Relaxed structures from a DFT study of Mo on Si's site at the threading edge (a-type) dislocation in SiC (P63mc)

They can include metastable forms and reference structures, such as a clean host or a free molecule. Learned potentials proposed many of the starting structures, and made any amorphous part.

The defect in the perfect supercell (C240MoSi239, charge -2), relaxed in r2SCAN with forces of up to 0.11 eV/Å left:
480
Lattice="15.3883 -15.992 0 15.3883 15.992 0 0 0 10.0766" pbc="T T T"
Si 16.927 -13.328 0.03
Si 3.079 -0.002 0.032
Si 15.388 15.989 0.032
C 13.849 -13.327 1.884
C 16.927 -13.298 1.922
C 12.311 -10.661 1.887
C 15.386 -10.653 1.881
C 18.469 -10.653 1.881
C 7.697 -7.999 1.887
C 10.773 -7.996 1.887
C 13.848 -7.991 1.886
C 16.927 -7.991 1.885
C 20.006 -7.991 1.886
C 6.159 -5.336 1.886
C 9.236 -5.332 1.886
C 12.311 -5.328 1.886
C 15.389 -5.327 1.886
C 18.466 -5.327 1.886
C 21.543 -5.328 1.886
C 24.619 -5.332 1.886
C 4.623 -2.673 1.882
C 7.699 -2.668 1.886
C 10.774 -2.665 1.886
C 13.851 -2.664 1.886
C 16.927 -2.663 1.886
C 20.004 -2.664 1.886
C 23.08 -2.665 1.886
C 26.156 -2.668 1.886
C 3.103 -0.016 1.923
C 6.164 -0.002 1.882
C 9.239 -0.001 1.886
C 12.314 0.001 1.886
C 15.389 0.001 1.886
C 18.465 0.001 1.886
C 21.541 0.001 1.887
C 24.616 -0.001 1.886
C 27.69 -0.003 1.882
C 30.751 -0.016 1.924
C 4.617 2.665 1.883
C 7.695 2.664 1.887
C 10.773 2.665 1.887
C 13.85 2.666 1.887
C 16.927 2.666 1.887
C 20.004 2.666 1.887
C 23.082 2.665 1.887
C 26.16 2.664 1.887
C 6.155 5.331 1.887
C 9.232 5.329 1.887
C 12.31 5.33 1.887
C 15.388 5.33 1.887
C 18.466 5.33 1.887
C 21.544 5.33 1.887
C 24.623 5.329 1.887
C 7.693 7.996 1.886
C 10.77 7.993 1.887
C 13.849 7.994 1.887
C 16.927 7.995 1.887
C 20.006 7.994 1.887
C 12.307 10.656 1.886
C 15.387 10.659 1.887
C 18.467 10.659 1.887
C 13.843 13.318 1.882
C 16.927 13.324 1.883
Si 15.391 -14.217 2.524
Si 13.856 -11.554 2.517
Si 16.927 -11.534 2.528
Si 9.236 -8.887 2.518
Si 12.313 -8.887 2.518
Si 15.388 -8.884 2.516
Si 18.466 -8.884 2.516
Si 21.541 -8.887 2.517
Si 7.696 -6.221 2.518
Si 10.773 -6.22 2.517
Si 13.849 -6.219 2.517
Si 16.927 -6.219 2.517
Si 20.005 -6.219 2.517
Si 23.081 -6.22 2.517
Si 6.156 -3.556 2.517
Si 9.233 -3.554 2.517
Si 12.31 -3.553 2.517
Si 15.388 -3.553 2.517
Si 18.466 -3.553 2.517
Si 21.544 -3.553 2.517
Si 24.621 -3.554 2.517
Si 1.539 -0.887 2.524
Si 4.63 -0.898 2.529
Si 7.695 -0.889 2.517
Si 10.772 -0.888 2.518
Si 13.85 -0.888 2.517
Si 16.927 -0.888 2.517
Si 20.005 -0.888 2.518
Si 23.082 -0.888 2.518
Si 26.159 -0.889 2.517
Si 29.224 -0.898 2.529
Si 3.075 1.775 2.523
Si 6.149 1.773 2.517
Si 9.23 1.776 2.518
Si 12.309 1.777 2.518
Si 15.388 1.778 2.518
Si 18.466 1.778 2.518
Si 21.545 1.777 2.518
Si 24.625 1.776 2.518
Si 27.706 1.773 2.518
Si 4.611 4.438 2.517
Si 7.689 4.439 2.518
Si 10.769 4.441 2.518
Si 13.849 4.443 2.518
Si 16.927 4.444 2.518
Si 20.006 4.443 2.518
Si 23.085 4.441 2.518
Si 26.165 4.439 2.518
Si 9.23 7.105 2.518
Si 12.309 7.108 2.518
Si 15.388 7.11 2.518
Si 18.466 7.11 2.518
Si 21.545 7.108 2.518
Si 10.77 9.771 2.518
Si 13.85 9.775 2.518
Si 16.927 9.777 2.518
Si 20.005 9.775 2.518
Si 12.31 12.436 2.517
Si 15.389 12.444 2.517
Si 18.466 12.444 2.517
C 15.387 -14.215 4.415
C 13.853 -11.549 4.413
C 16.927 -11.517 4.405
C 9.236 -8.887 4.412
C 12.312 -8.884 4.412
C 15.386 -8.873 4.411
C 18.468 -8.873 4.41
C 21.542 -8.884 4.412
C 7.7 -6.224 4.412
C 10.775 -6.22 4.412
C 13.849 -6.213 4.411
C 16.927 -6.212 4.411
C 20.005 -6.213 4.411
C 23.08 -6.22 4.412
C 6.165 -3.563 4.411
C 9.239 -3.557 4.412
C 12.313 -3.552 4.412
C 15.389 -3.55 4.412
C 18.465 -3.55 4.412
C 21.541 -3.552 4.412
C 24.615 -3.557 4.412
C 1.539 -0.89 4.416
C 4.645 -0.906 4.406
C 7.706 -0.892 4.411
C 10.778 -0.889 4.412
C 13.852 -0.887 4.412
C 16.927 -0.886 4.412
C 20.002 -0.887 4.412
C 23.076 -0.889 4.412
C 26.149 -0.892 4.411
C 29.209 -0.906 4.407
C 3.078 1.777 4.415
C 6.156 1.773 4.413
C 9.235 1.776 4.412
C 12.312 1.777 4.412
C 15.389 1.778 4.412
C 18.466 1.778 4.412
C 21.543 1.777 4.412
C 24.62 1.776 4.413
C 27.699 1.773 4.413
C 4.614 4.443 4.412
C 7.692 4.44 4.412
C 10.771 4.441 4.412
C 13.85 4.442 4.412
C 16.927 4.443 4.412
C 20.005 4.442 4.412
C 23.083 4.441 4.413
C 26.162 4.441 4.413
C 9.23 7.105 4.412
C 12.309 7.106 4.412
C 15.388 7.107 4.412
C 18.466 7.107 4.412
C 21.545 7.106 4.412
C 10.767 9.767 4.412
C 13.847 9.771 4.413
C 16.927 9.772 4.413
C 20.007 9.771 4.413
C 12.302 12.429 4.411
C 15.385 12.438 4.413
C 18.469 12.438 4.413
Si 13.859 -13.333 5.043
Si 16.927 -13.306 5.036
Si 12.318 -10.665 5.037
Si 15.391 -10.655 5.042
Si 18.464 -10.655 5.042
Si 7.699 -7.999 5.037
Si 10.776 -7.998 5.036
Si 13.851 -7.992 5.037
Si 16.927 -7.993 5.035
Si 20.004 -7.992 5.037
Si 6.16 -5.334 5.037
Si 9.236 -5.332 5.036
Si 12.312 -5.329 5.036
Si 15.389 -5.329 5.035
Si 18.466 -5.329 5.035
Si 21.543 -5.329 5.036
Si 24.618 -5.333 5.036
Si 4.624 -2.668 5.043
Si 7.698 -2.668 5.036
Si 10.774 -2.665 5.036
Si 13.85 -2.664 5.036
Si 16.927 -2.664 5.036
Si 20.004 -2.664 5.036
Si 23.081 -2.665 5.036
Si 26.157 -2.668 5.036
Si 3.096 -0.011 5.037
Si 6.16 -0.006 5.043
Si 9.236 -0.002 5.037
Si 12.312 0 5.036
Si 15.389 0.001 5.036
Si 18.466 0.001 5.036
Si 21.543 0 5.036
Si 24.619 -0.002 5.037
Si 27.694 -0.006 5.043
Si 30.758 -0.011 5.037
Si 4.607 2.659 5.043
Si 7.688 2.661 5.037
Si 10.769 2.664 5.037
Si 13.849 2.666 5.036
Si 16.927 2.667 5.036
Si 20.006 2.666 5.036
Si 23.086 2.664 5.037
Si 26.167 2.661 5.038
Si 6.149 5.327 5.037
Si 9.227 5.327 5.037
Si 12.308 5.33 5.036
Si 15.388 5.333 5.036
Si 18.467 5.333 5.036
Si 21.546 5.33 5.036
Si 24.627 5.327 5.037
Si 7.69 7.994 5.036
Si 10.768 7.993 5.037
Si 13.848 7.998 5.037
Si 16.927 8 5.037
Si 20.007 7.998 5.037
Si 12.306 10.658 5.037
Si 15.388 10.667 5.038
Si 18.467 10.667 5.037
Si 13.842 13.323 5.043
Si 16.927 13.337 5.043
C 13.844 -13.324 6.926
C 16.927 -13.203 6.873
C 12.309 -10.659 6.926
C 15.374 -10.627 6.927
C 18.481 -10.627 6.927
C 7.698 -8.002 6.925
C 10.772 -7.996 6.925
C 13.843 -7.982 6.924
C 16.927 -7.984 6.923
C 20.012 -7.982 6.924
C 6.164 -5.345 6.925
C 9.237 -5.334 6.925
C 12.31 -5.325 6.925
C 15.388 -5.325 6.924
C 18.467 -5.325 6.924
C 21.545 -5.325 6.925
C 24.618 -5.334 6.925
C 4.64 -2.696 6.928
C 7.704 -2.672 6.924
C 10.776 -2.664 6.925
C 13.851 -2.663 6.924
C 16.927 -2.662 6.924
C 20.003 -2.663 6.924
C 23.078 -2.664 6.925
C 26.15 -2.672 6.924
C 3.187 -0.062 6.875
C 30.667 -0.062 6.876
C 6.194 -0.006 6.928
C 9.249 0 6.925
C 12.318 0.001 6.925
C 15.39 0.002 6.925
C 18.464 0.002 6.925
C 21.537 0.001 6.925
C 24.606 0 6.925
C 27.661 -0.006 6.928
C 4.622 2.668 6.925
C 7.698 2.665 6.926
C 10.775 2.665 6.925
C 13.851 2.666 6.925
C 16.927 2.666 6.925
C 20.004 2.666 6.925
C 23.08 2.665 6.925
C 26.156 2.664 6.926
C 6.157 5.334 6.925
C 9.233 5.328 6.925
C 12.311 5.329 6.925
C 15.389 5.33 6.925
C 18.466 5.33 6.925
C 21.544 5.329 6.925
C 24.622 5.329 6.925
C 7.694 7.996 6.925
C 10.768 7.989 6.925
C 13.848 7.992 6.925
C 16.927 7.993 6.925
C 20.006 7.992 6.925
C 12.302 10.646 6.925
C 15.386 10.656 6.926
C 18.468 10.656 6.926
C 13.827 13.295 6.928
C 16.927 13.319 6.925
Si 15.393 -12.424 7.539
Si 18.462 -12.424 7.539
Si 3.092 -1.782 7.539
Si 4.629 0.878 7.539
Si 29.227 0.877 7.54
Si 15.374 14.21 7.539
Si 12.318 -12.442 7.556
Si 10.775 -9.775 7.556
Si 13.847 -9.761 7.556
Si 16.927 -9.766 7.554
Si 20.008 -9.761 7.556
Si 9.235 -7.11 7.555
Si 12.309 -7.103 7.555
Si 15.388 -7.106 7.553
Si 18.467 -7.106 7.553
Si 21.545 -7.103 7.555
Si 4.626 -4.452 7.556
Si 7.696 -4.445 7.554
Si 10.772 -4.44 7.555
Si 13.849 -4.44 7.555
Si 16.927 -4.441 7.555
Si 20.005 -4.44 7.555
Si 23.083 -4.44 7.555
Si 26.159 -4.445 7.554
Si 6.162 -1.781 7.554
Si 9.235 -1.776 7.554
Si 12.312 -1.776 7.555
Si 15.389 -1.776 7.555
Si 18.466 -1.776 7.555
Si 21.543 -1.776 7.555
Si 24.62 -1.776 7.554
Si 27.693 -1.781 7.555
Si 7.706 0.885 7.557
Si 10.777 0.888 7.555
Si 13.851 0.889 7.556
Si 16.927 0.889 7.556
Si 20.003 0.889 7.556
Si 23.078 0.888 7.555
Si 26.149 0.885 7.557
Si 6.149 3.55 7.555
Si 9.23 3.551 7.555
Si 12.31 3.553 7.556
Si 15.388 3.555 7.556
Si 18.466 3.555 7.556
Si 21.545 3.553 7.556
Si 24.625 3.551 7.556
Si 7.691 6.217 7.555
Si 10.768 6.216 7.556
Si 13.848 6.219 7.556
Si 16.927 6.221 7.556
Si 20.006 6.219 7.556
Si 23.086 6.216 7.556
Si 9.231 8.882 7.555
Si 12.306 8.879 7.555
Si 15.387 8.886 7.556
Si 18.467 8.886 7.556
Si 21.548 8.879 7.555
Si 13.84 11.54 7.557
Si 16.927 11.556 7.555
Mo 1.54 0.886 7.71
C 15.39 -12.434 9.446
C 18.465 -12.434 9.445
C 16.927 -9.767 9.449
C 20.009 -9.766 9.45
C 15.387 -7.104 9.449
C 18.467 -7.104 9.449
C 7.696 -4.445 9.45
C 16.927 -4.44 9.45
C 26.158 -4.445 9.45
C 3.083 -1.78 9.446
C 6.16 -1.781 9.45
C 9.236 -1.777 9.45
C 24.619 -1.777 9.45
C 27.694 -1.781 9.45
C 4.621 0.884 9.446
C 29.234 0.883 9.447
C 15.383 14.212 9.446
C 12.31 -12.438 9.451
C 10.771 -9.773 9.451
C 13.845 -9.766 9.45
C 9.233 -7.109 9.45
C 12.309 -7.104 9.45
C 21.546 -7.104 9.45
C 4.62 -4.451 9.451
C 10.772 -4.441 9.45
C 13.849 -4.44 9.45
C 20.005 -4.44 9.45
C 23.083 -4.441 9.45
C 12.312 -1.776 9.45
C 15.389 -1.775 9.45
C 18.465 -1.775 9.45
C 21.542 -1.776 9.45
C 7.702 0.888 9.45
C 10.777 0.889 9.45
C 13.852 0.889 9.451
C 16.927 0.889 9.451
C 20.003 0.889 9.451
C 23.078 0.889 9.451
C 26.152 0.889 9.451
C 6.156 3.554 9.45
C 9.235 3.553 9.451
C 12.312 3.553 9.451
C 15.389 3.553 9.451
C 18.466 3.553 9.451
C 21.543 3.553 9.451
C 24.62 3.553 9.451
C 7.695 6.219 9.45
C 10.771 6.216 9.451
C 13.849 6.217 9.451
C 16.927 6.217 9.451
C 20.005 6.217 9.451
C 23.083 6.216 9.451
C 9.233 8.883 9.45
C 12.309 8.879 9.451
C 15.388 8.881 9.451
C 18.467 8.881 9.451
C 21.546 8.879 9.45
C 13.846 11.541 9.451
C 16.927 11.547 9.451
C 1.539 0.886 9.725
Si 13.862 -13.334 10.068
Si 12.314 -10.665 10.074
Si 15.388 -10.665 10.068
Si 18.467 -10.665 10.067
Si 7.695 -7.998 10.074
Si 10.773 -7.997 10.074
Si 13.848 -7.996 10.073
Si 16.927 -7.998 10.073
Si 20.006 -7.996 10.073
Si 6.155 -5.333 10.074
Si 9.232 -5.331 10.074
Si 12.309 -5.33 10.074
Si 15.388 -5.331 10.073
Si 18.467 -5.331 10.073
Si 21.545 -5.33 10.074
Si 24.622 -5.331 10.074
Si 4.614 -2.666 10.068
Si 7.692 -2.665 10.073
Si 10.771 -2.664 10.074
Si 13.849 -2.665 10.074
Si 16.927 -2.665 10.074
Si 20.006 -2.665 10.074
Si 23.084 -2.664 10.074
Si 26.162 -2.665 10.073
Si 6.153 0.001 10.068
Si 9.233 0.001 10.074
Si 12.311 0.001 10.074
Si 15.389 0.001 10.074
Si 18.466 0.001 10.074
Si 21.543 0.001 10.074
Si 24.622 0.001 10.074
Si 27.702 0.001 10.069
Si 4.605 2.658 10.068
Si 7.69 2.664 10.073
Si 10.77 2.665 10.074
Si 13.849 2.666 10.074
Si 16.927 2.666 10.074
Si 20.005 2.666 10.074
Si 23.084 2.665 10.074
Si 26.165 2.664 10.074
Si 6.152 5.327 10.073
Si 9.231 5.328 10.074
Si 12.31 5.33 10.074
Si 15.388 5.332 10.074
Si 18.466 5.331 10.074
Si 21.545 5.33 10.074
Si 24.624 5.329 10.074
Si 7.694 7.995 10.074
Si 10.771 7.994 10.074
Si 13.849 7.996 10.074
Si 16.927 7.997 10.074
Si 20.005 7.996 10.074
Si 12.311 10.659 10.074
Si 15.39 10.664 10.073
Si 18.465 10.664 10.073
Si 13.852 13.326 10.068
Si 16.927 13.339 10.068

The defect in the perfect supercell (C240MoSi239, charge +2), relaxed in r2SCAN:
480
Lattice="15.3883 -15.992 0 15.3883 15.992 0 0 0 10.0766" pbc="T T T"
Si 13.836 -13.259 0.012
Si 16.941 -13.259 0.012
Si 12.303 -10.641 0.001
Si 15.388 -10.635 0
Si 18.473 -10.641 0.001
Si 7.695 -7.997 -0.001
Si 10.77 -7.989 -0.001
Si 13.848 -7.985 -0.001
Si 16.928 -7.985 -0.001
Si 20.006 -7.989 -0.001
Si 6.163 -5.337 -0.001
Si 9.236 -5.33 -0.001
Si 12.312 -5.327 -0.001
Si 15.388 -5.325 -0.001
Si 18.465 -5.327 -0.001
Si 21.54 -5.33 -0.001
Si 24.613 -5.337 -0.001
Si 4.639 -2.679 0
Si 7.704 -2.669 -0.001
Si 10.776 -2.665 -0.001
Si 13.851 -2.664 -0.001
Si 16.926 -2.664 -0.001
Si 20 -2.665 -0.001
Si 23.072 -2.669 -0.001
Si 26.137 -2.679 0
Si 3.143 -0.022 0.013
Si 6.177 -0.004 0.001
Si 9.241 -0.001 -0.001
Si 12.314 0 -0.001
Si 15.388 0 -0.001
Si 18.463 0 -0.001
Si 21.535 -0.001 -0.001
Si 24.599 -0.004 0.001
Si 27.633 -0.022 0.013
Si 4.631 2.673 0.001
Si 7.701 2.667 -0.001
Si 10.775 2.664 -0.001
Si 13.85 2.664 -0.001
Si 16.926 2.664 -0.001
Si 20.001 2.664 -0.001
Si 23.075 2.667 -0.001
Si 26.145 2.673 0.001
Si 6.16 5.335 -0.001
Si 9.234 5.329 -0.001
Si 12.311 5.327 -0.001
Si 15.388 5.326 -0.001
Si 18.465 5.327 -0.001
Si 21.542 5.329 -0.001
Si 24.616 5.335 -0.001
Si 7.693 7.995 -0.001
Si 10.768 7.99 -0.001
Si 13.848 7.987 -0.001
Si 16.928 7.987 -0.001
Si 20.008 7.99 -0.001
Si 12.296 10.644 0.001
Si 15.388 10.644 0.001
Si 18.48 10.644 0.001
Si 13.798 13.281 0.012
Si 16.979 13.281 0.012
C 13.845 -13.32 1.888
C 16.932 -13.32 1.888
C 12.308 -10.657 1.887
C 15.388 -10.656 1.888
C 18.469 -10.657 1.887
C 7.694 -7.997 1.887
C 10.771 -7.994 1.887
C 13.849 -7.993 1.888
C 16.927 -7.993 1.888
C 20.006 -7.994 1.887
C 6.157 -5.333 1.888
C 9.234 -5.331 1.888
C 12.311 -5.329 1.888
C 15.388 -5.329 1.888
C 18.466 -5.329 1.888
C 21.543 -5.331 1.888
C 24.619 -5.333 1.888
C 4.621 -2.668 1.888
C 7.697 -2.666 1.888
C 10.773 -2.665 1.888
C 13.85 -2.665 1.888
C 16.927 -2.665 1.888
C 20.003 -2.665 1.888
C 23.079 -2.666 1.888
C 26.155 -2.668 1.888
C 0 -0.001 1.909
C 3.086 0 1.889
C 6.161 0 1.887
C 9.235 0 1.887
C 12.312 0 1.887
C 15.388 0 1.887
C 18.465 0 1.887
C 21.541 0 1.887
C 24.616 0 1.887
C 27.69 0 1.889
C 4.619 2.667 1.886
C 7.696 2.666 1.887
C 10.773 2.665 1.887
C 13.85 2.665 1.887
C 16.927 2.665 1.887
C 20.004 2.665 1.887
C 23.08 2.665 1.887
C 26.157 2.666 1.886
C 6.156 5.331 1.887
C 9.233 5.33 1.887
C 12.311 5.33 1.887
C 15.388 5.329 1.887
C 18.465 5.329 1.887
C 21.543 5.33 1.887
C 24.62 5.331 1.887
C 7.694 7.995 1.887
C 10.771 7.993 1.887
C 13.849 7.994 1.887
C 16.927 7.994 1.887
C 20.005 7.993 1.887
C 12.308 10.656 1.887
C 15.388 10.657 1.886
C 18.468 10.656 1.887
C 13.845 13.318 1.889
C 16.931 13.318 1.889
Si 15.388 -14.163 2.529
Si 13.844 -11.526 2.523
Si 16.932 -11.527 2.523
Si 9.232 -8.882 2.519
Si 12.308 -8.874 2.52
Si 15.388 -8.871 2.52
Si 18.468 -8.874 2.52
Si 21.544 -8.882 2.519
Si 7.699 -6.221 2.519
Si 10.773 -6.216 2.519
Si 13.85 -6.213 2.519
Si 16.927 -6.213 2.519
Si 20.003 -6.216 2.519
Si 23.078 -6.221 2.519
Si 6.167 -3.56 2.52
Si 9.239 -3.555 2.519
Si 12.313 -3.552 2.519
Si 15.388 -3.551 2.519
Si 18.463 -3.552 2.519
Si 21.537 -3.555 2.519
Si 24.609 -3.56 2.52
Si 1.584 -0.916 2.53
Si 4.64 -0.896 2.523
Si 7.705 -0.891 2.52
Si 10.777 -0.889 2.519
Si 13.851 -0.888 2.519
Si 16.925 -0.888 2.519
Si 20 -0.889 2.519
Si 23.071 -0.891 2.52
Si 26.137 -0.896 2.523
Si 29.192 -0.916 2.529
Si 3.092 1.785 2.52
Si 6.165 1.778 2.519
Si 9.238 1.777 2.519
Si 12.313 1.776 2.519
Si 15.388 1.776 2.519
Si 18.463 1.776 2.519
Si 21.538 1.777 2.519
Si 24.611 1.778 2.519
Si 27.684 1.785 2.52
Si 4.622 4.449 2.519
Si 7.698 4.443 2.519
Si 10.773 4.441 2.519
Si 13.85 4.439 2.519
Si 16.927 4.439 2.519
Si 20.003 4.441 2.519
Si 23.079 4.443 2.519
Si 26.154 4.449 2.519
Si 9.232 7.105 2.519
Si 12.309 7.102 2.519
Si 15.388 7.102 2.519
Si 18.467 7.102 2.519
Si 21.545 7.105 2.519
Si 10.764 9.765 2.52
Si 13.846 9.763 2.519
Si 16.93 9.763 2.519
Si 20.012 9.765 2.52
Si 12.292 12.422 2.523
Si 15.388 12.421 2.52
Si 18.484 12.422 2.523
C 15.388 -14.213 4.413
C 13.849 -11.545 4.414
C 16.927 -11.545 4.413
C 9.233 -8.884 4.413
C 12.31 -8.882 4.413
C 15.388 -8.882 4.413
C 18.466 -8.882 4.413
C 21.543 -8.884 4.413
C 7.695 -6.22 4.413
C 10.772 -6.218 4.413
C 13.849 -6.218 4.413
C 16.927 -6.218 4.413
C 20.004 -6.218 4.413
C 23.081 -6.22 4.413
C 6.158 -3.555 4.413
C 9.235 -3.554 4.413
C 12.311 -3.553 4.413
C 15.388 -3.553 4.413
C 18.465 -3.553 4.413
C 21.542 -3.554 4.413
C 24.618 -3.555 4.413
C 1.541 -0.89 4.413
C 4.621 -0.891 4.413
C 7.697 -0.889 4.413
C 10.773 -0.889 4.413
C 13.85 -0.888 4.413
C 16.927 -0.888 4.413
C 20.003 -0.889 4.413
C 23.079 -0.889 4.413
C 26.155 -0.891 4.413
C 29.235 -0.89 4.413
C 3.079 1.778 4.411
C 6.157 1.777 4.413
C 9.234 1.776 4.413
C 12.311 1.777 4.413
C 15.388 1.777 4.413
C 18.465 1.776 4.413
C 21.542 1.776 4.413
C 24.619 1.776 4.413
C 27.697 1.778 4.411
C 4.617 4.443 4.413
C 7.694 4.442 4.413
C 10.772 4.442 4.413
C 13.849 4.441 4.413
C 16.927 4.441 4.413
C 20.004 4.442 4.413
C 23.082 4.442 4.413
C 26.159 4.443 4.413
C 9.232 7.107 4.413
C 12.31 7.106 4.413
C 15.388 7.106 4.413
C 18.466 7.106 4.413
C 21.544 7.107 4.413
C 10.769 9.771 4.413
C 13.848 9.771 4.413
C 16.928 9.771 4.413
C 20.007 9.771 4.413
C 12.306 12.435 4.413
C 15.388 12.436 4.411
C 18.47 12.435 4.413
Si 13.839 -13.315 5.028
Si 16.938 -13.315 5.028
Si 12.304 -10.652 5.037
Si 18.473 -10.652 5.037
Si 15.388 -10.65 5.037
Si 7.693 -7.997 5.037
Si 10.769 -7.992 5.037
Si 13.848 -7.989 5.037
Si 16.928 -7.989 5.037
Si 20.007 -7.992 5.037
Si 6.159 -5.335 5.037
Si 9.235 -5.33 5.037
Si 12.311 -5.328 5.037
Si 15.388 -5.327 5.038
Si 18.465 -5.328 5.037
Si 21.541 -5.33 5.037
Si 24.617 -5.335 5.037
Si 4.626 -2.671 5.037
Si 7.7 -2.667 5.037
Si 10.775 -2.665 5.037
Si 13.85 -2.664 5.037
Si 16.926 -2.664 5.037
Si 20.001 -2.665 5.037
Si 23.076 -2.667 5.037
Si 26.15 -2.671 5.037
Si 0 0 5.021
Si 3.094 0.003 5.027
Si 6.167 0.001 5.037
Si 9.239 0 5.037
Si 12.313 0 5.037
Si 15.388 0 5.037
Si 18.463 0 5.037
Si 21.537 0 5.037
Si 24.609 0.001 5.037
Si 27.683 0.003 5.028
Si 4.627 2.671 5.035
Si 7.701 2.667 5.037
Si 10.775 2.665 5.037
Si 13.85 2.664 5.037
Si 16.926 2.664 5.037
Si 20.001 2.665 5.037
Si 23.075 2.667 5.037
Si 26.149 2.671 5.035
Si 6.161 5.334 5.037
Si 9.236 5.33 5.037
Si 12.311 5.327 5.037
Si 15.388 5.326 5.037
Si 18.465 5.327 5.037
Si 21.541 5.33 5.037
Si 24.616 5.334 5.037
Si 7.694 7.995 5.037
Si 10.771 7.991 5.037
Si 13.849 7.988 5.037
Si 16.928 7.988 5.037
Si 20.006 7.991 5.037
Si 15.388 10.648 5.035
Si 12.306 10.65 5.037
Si 18.47 10.65 5.037
Si 13.844 13.311 5.028
Si 16.932 13.311 5.028
C 13.848 -13.318 6.921
C 16.928 -13.318 6.921
C 12.309 -10.658 6.925
C 15.388 -10.658 6.925
C 18.467 -10.658 6.925
C 7.694 -7.996 6.926
C 10.771 -7.994 6.926
C 13.849 -7.994 6.926
C 16.927 -7.994 6.926
C 20.005 -7.994 6.926
C 6.157 -5.332 6.926
C 9.234 -5.331 6.926
C 12.311 -5.33 6.926
C 15.388 -5.33 6.926
C 18.465 -5.33 6.926
C 21.543 -5.331 6.926
C 24.619 -5.332 6.926
C 4.62 -2.667 6.925
C 7.696 -2.666 6.926
C 10.773 -2.665 6.926
C 13.85 -2.665 6.926
C 16.927 -2.665 6.926
C 20.003 -2.665 6.926
C 23.08 -2.666 6.926
C 26.157 -2.668 6.925
C 0 0 6.938
C 3.086 -0.003 6.921
C 6.159 -0.001 6.925
C 9.235 -0.001 6.926
C 12.311 0 6.926
C 15.388 0 6.926
C 18.465 0 6.926
C 21.541 -0.001 6.926
C 24.617 -0.001 6.925
C 27.691 -0.003 6.921
C 4.618 2.666 6.925
C 7.696 2.665 6.925
C 10.773 2.665 6.926
C 13.85 2.665 6.926
C 16.927 2.665 6.926
C 20.004 2.665 6.926
C 23.081 2.665 6.925
C 26.158 2.666 6.925
C 6.156 5.331 6.925
C 9.233 5.33 6.926
C 12.31 5.33 6.926
C 15.388 5.329 6.926
C 18.466 5.33 6.926
C 21.543 5.33 6.926
C 24.62 5.331 6.925
C 7.694 7.996 6.926
C 10.771 7.994 6.925
C 13.849 7.994 6.925
C 16.927 7.994 6.925
C 20.006 7.994 6.925
C 12.308 10.658 6.925
C 15.388 10.659 6.925
C 18.468 10.658 6.925
C 13.843 13.321 6.921
C 16.934 13.321 6.921
Si 15.388 -12.423 7.549
Si 3.09 -1.785 7.549
Si 27.686 -1.785 7.549
Si 1.564 0.903 7.5
Si 29.212 0.903 7.5
Si 15.388 14.185 7.5
Si 12.298 -12.426 7.551
Si 18.479 -12.426 7.551
Si 10.766 -9.766 7.556
Si 13.846 -9.763 7.556
Si 16.93 -9.763 7.556
Si 20.01 -9.766 7.556
Si 9.232 -7.106 7.557
Si 12.309 -7.103 7.557
Si 15.388 -7.102 7.557
Si 18.467 -7.103 7.557
Si 21.544 -7.106 7.557
Si 4.622 -4.45 7.555
Si 7.698 -4.444 7.557
Si 10.773 -4.441 7.557
Si 13.85 -4.439 7.557
Si 16.927 -4.439 7.557
Si 20.003 -4.441 7.557
Si 23.078 -4.444 7.557
Si 26.154 -4.45 7.556
Si 6.165 -1.779 7.556
Si 9.238 -1.777 7.557
Si 12.313 -1.776 7.557
Si 15.388 -1.776 7.557
Si 18.463 -1.776 7.557
Si 21.538 -1.777 7.557
Si 24.611 -1.779 7.556
Si 4.634 0.893 7.551
Si 7.704 0.89 7.556
Si 10.776 0.888 7.557
Si 13.851 0.888 7.557
Si 16.926 0.888 7.557
Si 20 0.888 7.557
Si 23.073 0.89 7.556
Si 26.142 0.893 7.551
Si 6.164 3.558 7.556
Si 9.238 3.554 7.557
Si 12.312 3.552 7.557
Si 15.388 3.551 7.557
Si 18.464 3.552 7.557
Si 21.538 3.554 7.557
Si 24.612 3.558 7.556
Si 7.698 6.22 7.557
Si 10.773 6.216 7.557
Si 13.85 6.213 7.557
Si 16.927 6.213 7.557
Si 20.003 6.216 7.557
Si 23.079 6.22 7.557
Si 9.232 8.881 7.557
Si 12.308 8.875 7.556
Si 15.388 8.873 7.556
Si 18.468 8.875 7.556
Si 21.545 8.881 7.557
Si 13.845 11.532 7.551
Si 16.931 11.532 7.551
C 12.3 -12.428 9.448
C 15.388 -12.43 9.447
C 18.476 -12.428 9.448
C 3.085 -1.782 9.447
C 27.691 -1.782 9.447
C 1.613 0.931 9.426
C 4.631 0.892 9.448
C 26.145 0.892 9.448
C 29.163 0.931 9.426
C 13.845 11.535 9.448
C 16.931 11.535 9.448
C 15.388 14.128 9.426
C 10.768 -9.769 9.451
C 13.847 -9.769 9.451
C 16.929 -9.768 9.451
C 20.008 -9.769 9.451
C 9.232 -7.107 9.451
C 12.31 -7.106 9.451
C 15.388 -7.105 9.451
C 18.467 -7.106 9.451
C 21.544 -7.107 9.451
C 4.619 -4.446 9.451
C 7.695 -4.443 9.451
C 10.772 -4.442 9.451
C 13.849 -4.441 9.452
C 16.927 -4.441 9.452
C 20.004 -4.442 9.451
C 23.081 -4.443 9.451
C 26.157 -4.446 9.451
C 6.16 -1.778 9.451
C 9.235 -1.777 9.451
C 12.311 -1.776 9.451
C 15.388 -1.776 9.451
C 18.465 -1.777 9.451
C 21.541 -1.777 9.451
C 24.616 -1.778 9.451
C 7.699 0.889 9.45
C 10.774 0.889 9.451
C 13.85 0.888 9.451
C 16.926 0.888 9.451
C 20.003 0.889 9.451
C 23.077 0.889 9.45
C 6.159 3.555 9.45
C 9.234 3.554 9.451
C 12.311 3.553 9.451
C 15.388 3.553 9.451
C 18.465 3.553 9.451
C 21.542 3.554 9.451
C 24.618 3.555 9.45
C 7.695 6.219 9.451
C 10.772 6.217 9.451
C 13.849 6.217 9.451
C 16.927 6.217 9.451
C 20.004 6.217 9.451
C 23.081 6.219 9.451
C 9.232 8.883 9.451
C 12.309 8.879 9.45
C 15.388 8.88 9.45
C 18.467 8.879 9.45
C 21.544 8.883 9.451
Mo 0 0 10.019
